According to r2SCAN+rVV10, monoclinic Sc₆Sb₅Se in C2/m has a formation energy of -1.3 eV per atom.
According to DFT (r2SCAN), perovskite SrBiO₃ has a formation energy of -2.0 eV per atom.
At the DFT (r2SCAN) level, Rb3Y18Sn4Se17 in P1 shows a formation energy of -1.8 eV per atom.
At the DFT (r2SCAN) level, quaternary Heusler MnCoNiGa shows a formation energy of -0.4 eV per atom.